Calculated properties

LaAlH6 (R-3m)
functional: r²SCAN
heat of formation: -0.42 eV atom⁻¹